## a-InGaZnO<sub>4</sub> at a low density of 4.75 g/cm³, O atom (bonded to 2 In and 1 Ga; to 2 In, 1 Ga and 1 Zn without the defect; 3.99 Å from the defect) at interstitial H (charge -1; as a hydroxyl; nearest metals Ga at 2.4 Å, In at 2.5 Å, Zn at 2.7 Å, In at 2.9 Å and In at 3.0 Å)
HSE06 on r2SCAN geometries results
remark: such values missed their lab check; a learned potential made the glass; metals trap two of the electrons, and in HSE06 such forms are almost never as stable as charge +1
¹⁷O quadrupolar coupling constant C_Q: 2.66 MHz

## hydroxylated α-quartz SiO<sub>2</sub>(0001) (9.7 geminal silanols/nm²), ordered monolayer of the silanetriol C11H26O4Si (O-H* + R-Si(OH)3 → O-Si(OH)2R* + H2O, R = 11-hydroxyundecyl), packing density 4.87 molecules/nm², 1 per supercell
rev-vdW-DF2 results
remark: this kind of calculation missed its lab check; the silanes aren't cross-linked; includes a rearrangement of the surface
film thickness from the topmost atom of the uncoated substrate to the topmost atom of the monolayer, ignoring hydrogen: 14.5 Å